Within r2SCAN, the bismuth titanium tungsten oxide Bi6Ti3WO18 in P1 is found to have a volume of 13.1 Å³/atom. the scandium titanium nitride Sc5TiN6 in C2/m was studied in r²SCANh, where its volume equals 10.9 Å³/atom. Within r²SCAN+U, the sodium barium copper oxide NaBa15Cu8O24 in C2 is found to have a net spin moment of 0.00 Bohr magnetons per atom. Nd8YCr7O24 in P-1 was studied in r²SCAN+U, where its formation energy from the elements equals -3.21 eV per atom. The (131) surface of Sr3Tl2Sn in Cmmm was studied in r2SCAN (remark: on (131), N next to Sr, H to Sn and Sr), where its activation barrier Ea for dissociative adsorption of NH3(g) calculated with the r2SCAN functional equals 0.26 eV, its r2SCAN activation energy for dissociation of adsorbed NH3 equals 1.01 eV and its r2SCAN TS energy for NH3 dissociation relative to the gas-phase molecule and clean surface equals 0.265 eV. Within r2SCAN, intermetallic Tc2Al in I4/mmm is found to have a formation energy from the elements of -0.46 eV per atom. KAsS2 in P1 (NSP calculation) was studied in r2SCAN, where its formation energy from the elements equals -0.77 eV per atom. intermetallic TiCo in Pm-3m (NSP calculation) was studied in r²SCAN+rVV10, where its volume equals 12.7 Å³/atom.